First-principles data

Within optB88-vdW//rev-vdW-DF2, AlF₂I* → AlF₂* + I* on Al/Ni-terminated NiAl(110) (remark: this method puts whole depositions too far uphill; a bond is so stretched that an adsorbate may be little more than its pieces) is found to have a surface reaction energy ΔE, each adsorbate in its own cell of -0.06 eV.
the reaction AlH2(acac)* → AlH(acac)* + H* on Al/Sc-terminated Al3Sc(111) (acac: acetylacetonate) was studied in rev-vdW-DF2 (remark: this method puts whole depositions too far uphill), where its surface reaction energy ΔE, each adsorbate in its own cell equals -0.26 eV.